First-principles data

Task: estimate the DD-PBE0 on HSE06 geometries result for the S-W pair (S_O–W_Hf) in monoclinic HfO2 in P2_1/c (charge +1, spin 1/2, on the O site with 4 Hf at a mean 2.20 Å, about C1 symmetry, nucleus: Hf with 6 O at 2.00 to 2.36 Å and 1 S at 2.48 Å, 3.77 Å from the atom with the most spin) (remark: hardly checked against measurements for such a metal; the isotropic part lacks core polarization).
Answer: isotropic hyperfine coupling constant of ¹⁷⁷Hf 17.1 MHz and ¹⁷⁷Hf anisotropic hyperfine parameter b (A∥ = a + 2b) 0.98 MHz